DFT results

According to PBEsol (partly with r2SCAN force constants) + T-matrix and Boltzmann transport, substitutional germanium on the magnesium site in rock-salt MgO (neutral, 1e20 defects/cm³) (remark: the same calculation in r2SCAN missed its lab check) has a mean phonon-defect scattering rate τ⁻¹ at a frequency of 2 THz of 0.65 ns⁻¹, a mean phonon-defect scattering rate τ⁻¹ at a frequency of 3 THz of 5.7 ns⁻¹, a mean phonon-defect scattering rate τ⁻¹ at a frequency of 4 THz of 80 ns⁻¹, a mean phonon-defect scattering rate τ⁻¹ at a frequency of 6 THz of 95 ns⁻¹, a mean phonon-defect scattering rate τ⁻¹ at a frequency of 8 THz of 91 ns⁻¹ and a mean phonon-defect scattering rate τ⁻¹ at a frequency of 12 THz of 130 ns⁻¹.

According to HSE06+rVV10 on r2SCAN+rVV10 geometries, one Hf atom on free-standing pristine monolayer 1T-HfSe2 (where it lands, in a periodic sheet of 48 atoms) has a highest occupied molecular orbital (HOMO) energy with respect to the vacuum on the atom's side of the sheet of -5.01 eV and a LUMO energy relative to the vacuum level on the atom's side of -4.40 eV.

At the rev-vdW-DF2//r2SCAN+rVV10 level, the reaction OH(surface) + HCl(g) → Cl(surface) + H2O(g) on reconstructed hydroxylated hexagonal La2O3(0001) (OH-terminated) with 7.5 OH/nm² replaced by Cl (1.20 nm² cell) (remark: not checked against measurements; a rebuilt layer, which a real surface needn't reach) shows a mean ΔE_rxn from zero up to this coverage of -0.70 eV and an average ΔE of reaction over the coverage range from 5.0 per nm² to the present coverage of -0.32 eV.

According to DFT (PBEsol), platinum hopping between interstitial positions in α-GaN (path: the lowest for long-range travel within one plane, charge 0) (remark: not checked against measurements) has a lowest eigenvalue of the saddle-point elastic dipole tensor relative to the orientation-averaged ground state (positive for lattice expansion) of -5.0 eV, a middle principal value of the elastic dipole difference between the transition state and the orientational average of the ground state, positive for expansion of -0.6 eV and a largest principal value of the saddle-point elastic dipole tensor relative to the orientationally averaged ground-state dipole tensor (positive for lattice expansion) of 8.9 eV.

According to LAK on r2SCAN geometries, a Zn atom (neighbours O at 2.00, 2.02, 2.03, 2.10 and 2.17 Å; H at 1.83 Å; nearest metal Ga at 2.75 Å; 1.83 Å from the defect) at interstitial H (charge 0; as H on metal; nearest metals Zn at 1.8 Å, In at 2.4 Å, Ga at 2.7 Å, In at 3.0 Å and Ga at 3.1 Å) in amorphous 10:1:1 indium-gallium-zinc oxide (remark: a learned potential made the glass; the isotropic part lacks core polarization; this form is never the stable one in HSE06) has a ⁶⁷Zn isotropic hyperfine parameter A_iso of -30.3 MHz, a principal ⁶⁷Zn HFCC (smallest in magnitude) of -15.5 MHz, an intermediate-magnitude ⁶⁷Zn A-tensor principal component of -35.5 MHz and a zinc-67 principal hyperfine parameter A of largest magnitude of -40.0 MHz.

At the hybrid DFT (HSE06) level, the complex formed by a vacancy on the oxygen sublattice and substitutional aluminum on the titanium site in anatase TiO2 (charge +2, spin 1/2, about C1 symmetry, nucleus: Al with 5 O at 1.77 to 1.86 Å, part of the defect, 5.69 Å from the atom with the most spin) (remark: the defect's images may have set the spin's place; the isotropic part lacks core polarization) shows a smallest-magnitude principal value of the ²⁷Al hyperfine tensor of 0.01 MHz, a ²⁷Al principal hyperfine constant Aii (middle in magnitude) of -0.24 MHz and an aluminum-27 A-tensor principal value with the largest magnitude of -0.25 MHz.

At the r2SCAN + transition-state theory with a kT/h prefactor level, a near-interface Si dangling bond with three O back-bonds at SiO2/Si-strained Si0.75Ge0.25(001) (3.6 Å into the amorphous SiO2 from interface 2, total charge 0, reaction: Si-F + H2O → Si-OH + HF) (remark: one path at one site in one model; not checked against measurements) shows a log10 of the ZPE-corrected forward rate constant in s⁻¹ at 125 °C of -1.5 and a log10 of the ZPE-corrected forward rate constant in s⁻¹ at 400 °C of 4.6.

According to r2SCAN+rVV10, La-doped rocksalt Al0.67Sc0.33N with 2.08% of the cation sites substituted (stress-free, one quasi-random Al31Sc16LaN48 cell) (remark: not checked against measurements) has an a of 4.252 Å.

According to PBEsol ΔSCF on r2SCAN+rVV10 geometries, a surface Mo atom (bonded to 10 Mo, and to O and S of the adsorbate; 0.2 Å above the adsorbate-free surface's top heavy atom) beside reacted SOCl2 (split into S (on Mo), O (on Mo) and 2 × Cl (on Mo)) on adsorbate-free Mo (110) facet (coverage 0.89 per nm²) (remark: other products may be lower) has a binding energy of the Mo 3d5/2 photoemission line (zero at the Fermi level, calibrated using one measured line) of 228.07 eV and a Mo 3d5/2 relative binding energy (substrate line set to zero) of 0.18 eV.

At the optB88-vdW//r2SCAN+rVV10 level, the reaction Hthd → C11H19O2* + H* (in which further bonds part too; Hthd = 2,2,6,6-tetramethyl-3,5-heptanedione (enol)) on bare W(110) (1.48 nm² cell) (remark: r2SCAN+rVV10 missed its lab check on barriers) shows a transition-state energy relative to the adsorbed state of 0.64 eV and a ΔE‡ relative to the separated reactants of -2.00 eV.

At the r2SCAN with HSE06 band edges + a polaron self-interaction correction level, substitutional gadolinium on the zirconium site in ordered Hf0.5Zr0.5O2 (space group P-1) (an ordered alloy) (remark: a charge may not be stable; such peaks were too low in GaN; this method missed its lab check on levels) shows a luminescence peak if a centre of charge 0 captures an electron radiatively of 3.56 eV.

According to r2SCAN+rVV10, an N atom (bonded to 2 C and Zr, and to Ru of the surface; one of 3 alike) of intact adsorbed ZrCp(NMe2)3 on bare Ru(0001) (coverage 0.99 per nm²) has a r(N-C) of 1.46 Å, a r(N-Zr) of 2.20 Å, a nitrogen–ruthenium bond distance to the surface of 2.20 Å and a vertical offset Δz from the highest non-H atom of the pre-adsorption surface of 2.3 Å.